Formula	Symmetry	Case	Theory	Remark	Result
FeRh2Ag	P4/mmm	-	SevenNet-0 (machine-learned potential)	not the ground state; doubtful: it relaxed to a cell whose proportions differ from the given one's by over 8%	bulk modulus B 143 GPa
Ca5PdCd4	P4/mmm	-	PBEsol	-	formation energy -0.40 eV/atom
RhN2	Pnnm	-	r2SCAN-L	-	mean density of states in a window of roughly ±0.2 eV centred on EF 0.552 states/eV per atom
Bi2Se2Te	R3m	+3% biaxial strain parallel to (0001), zero out-of-plane strain	rev-vdW-DF2	-	strain energy per atom 14.72 meV per atom; average in-plane stress (σxx + σyy)/2 (tensile > 0) 2.573 GPa